r2SCAN+D3(BJ) gives a free-standing 2D crystal of GaInS2 (bilayer, one layer rotated by 180°, S directly above Ga) (remark: doubtful) an ionisation energy of 5.90 eV.
rVV10 gives a free-standing 2D crystal of PbSe (bilayer, 180° twist, Pb on top of Pb) (remark: doubtful) an ionisation energy of 6.10 eV.
PBE+D3(BJ) gives a free-standing 2D crystal of Se2Sn (parallel-stacked bilayer, Se on top of Sn) an ionisation energy of 5.93 eV.
HSE06@PBE predicts that a sheet of InGaSSe (two layers, turned 180°, Se over a hollow) (remark: doubtful) has an ionisation energy of 6.28 eV.